N2H4(ads) → NH2NH(ads) + H(ads) on acetylacetonate-covered Ir(211) (1.6 ligands/nm²), 1.82 nm² cell, acac: acetylacetonate; harmonic transition-state theory on r²SCAN+rVV10//rev-vdW-DF2 (remark: the same calculation in rev-vdW-DF2 missed its lab check on clean surfaces' barriers; the layer has a lower arrangement that the search missed; the layer rearranges into a lower form than its reference; the search may have missed a lower arrangement of the layer; any barrier to entering the layer is left out); log10(reaction probability per collision from the gas) at 300 °C, site blocking by the layer ignored: 0.0
reaction Ru(dmpd)2* → Ru(dmpd)* + dmpd* on Ru(0001) precovered with 5.0 O per nm², 1.59 nm² cell, dmpd: 2,4-dimethylpentadienyl; harmonic transition-state theory on RPBE//rev-vdW-DF2 (remark: any barrier to entering the layer is left out; DFT didn't follow the whole path; may be too fast, as any rise to the separated fragments isn't counted); log10(reaction probability per collision from the gas) at 300 °C, site blocking by the layer ignored: -24.7
surface reaction CH3CH2OH_ads → CH3CH2O_ads + H_ads on Mo(110) with 2.7 × 10¹⁴ cm⁻² of preadsorbed CH2CHCH2, 1.12 nm² cell; harmonic transition-state theory on RPBE//rev-vdW-DF2 (remark: any barrier to entering the layer is left out); log10(reaction probability per collision from the gas) at 300 °C, site blocking by the layer ignored: -7.7
formation of C2H5* and I* from CH3CH2I* on the Rh(111) slab with EtCp preadsorbed at a surface density of 1.9 nm⁻², 1.57 nm² cell; harmonic transition-state theory on r²SCAN+rVV10//rev-vdW-DF2 (remark: the same calculation in rev-vdW-DF2 missed its lab check on clean surfaces' barriers; any barrier to entering the layer is left out; the slab's lower magnetic state isn't used); log10(reaction probability per collision from the gas) at 300 °C, site blocking by the layer ignored: 0.0